* AgInGeSe4 (I-4): r2SCAN+rVV10 and r2SCAN largest longitudinal e 0.18 C/m², largest longitudinal d 3.5 pC/N, largest shear d 7.3 pC/N, size of hydrostatic d 0.0 pC/N, largest longitudinal g 36.8 mV m/N, largest thickness coupling k2 0.5 %
* La3AgSnSe7 (P63, hexagonal): r2SCAN+rVV10 and r2SCAN largest longitudinal e 0.81 C/m², largest longitudinal d 20.4 pC/N, largest shear d 24.7 pC/N, size of hydrostatic d 0.1 pC/N, largest longitudinal g 111 mV m/N, largest thickness coupling k2 4.7 %
* Fe-langasite Sr3Fe3SbSi2O14: r2SCAN+U and HSE06 largest longitudinal e 0.52 C/m², largest longitudinal d 10.6 pC/N, largest shear d 21.5 pC/N, size of hydrostatic d 0.0 pC/N, largest longitudinal g 85.6 mV m/N, largest thickness coupling k2 1.8 %
* Li2GeO3 (lithium metagermanate) (Cmc21, orthorhombic): DFT (r2SCAN) largest longitudinal e 1.09 C/m², largest longitudinal d 11.1 pC/N, largest shear d 13.7 pC/N, size of hydrostatic d 1.3 pC/N, largest longitudinal g 136 mV m/N, largest thickness coupling k2 11.4 %
* AgCu2VSe4 (P-42m, tetragonal): DFT (r2SCAN) largest longitudinal e 0.12 C/m², largest longitudinal d 4.9 pC/N, largest shear d 9.3 pC/N, size of hydrostatic d 0.0 pC/N, largest longitudinal g 72.0 mV m/N, largest thickness coupling k2 0.5 %
* NiMnTi2O6 (R3, rhombohedral): r2SCAN+U and HSE06 largest longitudinal e 0.32 C/m², largest longitudinal d 1.9 pC/N, largest shear d 3.5 pC/N, size of hydrostatic d 0.5 pC/N, largest longitudinal g 13.4 mV m/N, largest thickness coupling k2 0.3 %
* CuInAl4Se8 (C2): DFT (r2SCAN) largest longitudinal e 0.16 C/m², largest longitudinal d 2.3 pC/N, largest shear d 4.8 pC/N, size of hydrostatic d 0.2 pC/N, largest longitudinal g 29.4 mV m/N, largest thickness coupling k2 0.4 %
* Ca4TbO(BO3)3 (Cm): DFT (r2SCAN) largest longitudinal e 0.90 C/m², largest longitudinal d 7.6 pC/N, largest shear d 13.9 pC/N, size of hydrostatic d 2.7 pC/N, largest longitudinal g 72.7 mV m/N, largest thickness coupling k2 4.4 %